First-principles data

According to DFT-PBE, a sheet of WVSe4 has a mean density of states in a window of roughly ±0.2 eV centred on E<sub>F</sub> of 0.421 states/eV per atom, a spin polarization P close to the Fermi level of -16.24 % and a maximum atom-resolved spin moment of 0.631 Bohr magnetons.